Simulation summary

1. tetragonal AgCuHgSiSe4 (space group I-4): r²SCAN elastic shear modulus 19 GPa, Young's modulus 51 GPa
2. Hg24Zn7RuSe32 (space group Fmm2): r2SCAN+rVV10 calculated energy band gap 0.00 eV
3. rhombohedral MnPd4Al3 (space group R-3m): r²SCAN maximum local magnetic moment 4.12 μ_B, magnetisation μ_0M 0.45 T, unsigned degree of spin polarisation at E_F 12 %, energy of the lowest non-ferromagnetic order relative to the ferromagnetic state 8 meV per magnetic atom
4. triclinic BiInTa2O8 (space group P-1): r²SCAN elastic shear modulus 69 GPa, Young's modulus 180 GPa
5. (10-16)-oriented hexagonal CaGaSn surface (space group P63/mmc): r²SCAN surface energy per unit area 0.76 J m-2
6. Pd3In2As (space group Cmcm): r²SCAN theoretical density 9.17 g cm⁻³, energy relative to the most stable decomposition products 34 meV atom⁻¹, cohesion energy 3.82 eV/atom, electronic density of states at the Fermi level N(E_F) 0.48 per eV per atom
7. Ti2GaN (space group P63/mmc): r²SCAN weighted surface energy of the Wulff shape 2.008 J m-2, area fraction of the dominant facet family in the Wulff shape 45 %, flatness of the crystal's equilibrium form 1, elongation ratio of the Wulff shape 1.41, Wadell sphericity of the Wulff polyhedron 0.93, formation energy at a particle size of 5 nm -1.117 eV/atom
8. Ge4Te3S (space group Pmn21), (100) surface: r²SCAN surface energy per unit area 0.15 J m-2
9. rhombohedral Ce2NiRh3 (space group R-3m): PBEsol log10 of the Kondo temperature T_K in K 3.7, fraction of time with no 4f electrons on Ce within the Kondo model 39 %, unhybridised cerium 4f binding energy referenced to the Fermi energy 1.2 eV, average mixing strength of the 4f states from the Fermi energy down to 3 eV below it 225 meV
10. cubic Ho2MgTe4 (space group Fd-3m): r²SCAN theoretical density 5.90 g cm⁻³, energy relative to the most stable decomposition products 9 meV atom⁻¹
11. orthorhombic yttrium molybdate (space group Pba2): r²SCAN elastic shear modulus 32 GPa, Young's modulus 78 GPa
12. tetragonal Pr5Si4 (space group P41212): r²SCAN (remark: 4f moments left out) maximum local magnetic moment 0.25 μ_B, magnetisation μ_0M 0.09 T, unsigned degree of spin polarisation at E_F 21 %
13. In2Ti2O7 (space group C2/m): HSE06 net spin moment 0.00 Bohr magnetons per atom
14. (112)-oriented tetragonal Zr4SiAs surface (space group P4/mcc): r²SCAN surface energy per unit area 1.90 J m-2
15. (20-1)-oriented monoclinic Ho2RhGe2 surface (space group C2/m): r²SCAN vacuum work function 2.98 eV
16. Ag3AsSe4 (space group Pmn21): HSE06 with spin-orbit coupling where it matters, at 300 K hole density-of-states effective mass (HSE06) 3.10 m_e
17. (211)-oriented cubic MgPdSn surface (space group F-43m): r²SCAN surface energy per unit area 1.08 J m-2
18. monoclinic TiNb6Mo3 (space group P21/m): r²SCAN theoretical density 8.70 g cm⁻³, cohesion energy 6.08 eV/atom, electronic density of states at the Fermi level N(E_F) 1.072 per eV per atom
19. Rb2CN2 (space group C2/m), start: r²SCAN: GW (G0W0 from r2SCAN) calculated energy band gap 5.49 eV
20. CaMgTe2O8 (space group P2/c): HSE06 calculated energy band gap 4.06 eV
21. (001)-oriented monoclinic GaZr3S3 surface (space group P21/m): r²SCAN vacuum work function 4.41 eV
22. (001)-oriented monoclinic GeSi2O6 surface (space group C2): r²SCAN valence band maximum below the vacuum level 8.84 eV
23. orthorhombic calcium diazide (space group Fddd): HSE06 with spin-orbit coupling where it matters, averaged at 300 K, over all directions average hole effective mass (HSE06) 4.39 m_e
24. orthorhombic MgPd2 (space group Pnma): r²SCAN elastic shear modulus 44 GPa, Young's modulus 119 GPa